Calculated properties

1. elemental rhodium, ε_biax = -2% in the (110) plane: LDA average DOS within approximately ±0.2 eV of the Fermi level 1.273 states/eV per atom, ⟨vF⟩ 6.198 10⁵ m/s
2. Cs₂Te₃ (space group Cmc2₁, no. 36), +2% uniaxial deformation along [100], cell otherwise fixed: PBEsol harmonic mean of the directional hole effective masses 0.744 m₀, E_strain 1.487 meV per atom, tension-positive uniaxial stress 0.546 GPa
3. InAlP₂ (space group P3m1, no. 156): PBEsol static dielectric constant κ 11.9
4. Ca₃Mg₂Au₂P₄ (space group P3̄m1, no. 164), +1.2% shear, axes [0001] and [11̄00]: r2SCAN nearest-neighbor distance averaged over all atoms 2.658 Å, shortest P–neighbor distance in the first coordination shell 2.452 Å, longest P bond length in the first coordination shell 3.040 Å
5. RuCoSi (space group P4/nmm, no. 129), ε_biax = -3% in the (001) plane: SevenNet-l3i5 (machine-learned potential) E_strain 13.38 meV per atom, avg. in-plane stress (+ = tension) -5.266 GPa
6. Sn₄SSe₂Te (space group R3m, no. 160): r2SCAN ΔHf -0.37 eV atom⁻¹
7. AuGeSb (space group F4̄3m, no. 216): r2SCAN elastic stiffness coefficient c44 12.37 GPa, Hill-averaged Poisson ratio 0.410, polycrystalline longitudinal sound velocity 3.406 km s⁻¹, transverse wave speed cT in a polycrystalline solid 1.330 km s⁻¹, Debye temperature from elastic constants 156.9 K
8. In₃AlSb₄ (space group P2/m, no. 10): PET-MAD-S 1.6 (machine-learned potential) (remark: doubtful) total energy minus that of the C2/m configuration in which 42% of pairs are unlike 2.117 meV per atom